{"formula": "Ni2Al3", "sg": "P-3m1", "case": "D513 structure, in shear on (10-11) along [-12-10], other stresses relaxed", "xc": "r2SCAN", "remark": "the indices depend on the axes' setting, which may be turned 180° about c from the usual one", "length of the most stretched Ni–Al bond at 17.5% shear strain [Å]": 2.768, "length of the most stretched Ni–Al bond at 21% shear strain [Å]": 2.845, "length of the most stretched Ni–Al bond at 24.5% shear strain [Å]": 2.943, "length of the most stretched Ni–Al bond at 28% shear strain [Å]": 3.079, "length of the most stretched Ni–Al bond at 29.8% shear strain [Å]": 3.150, "length of the most stretched Ni–Al bond at 31.5% shear strain [Å]": 3.264}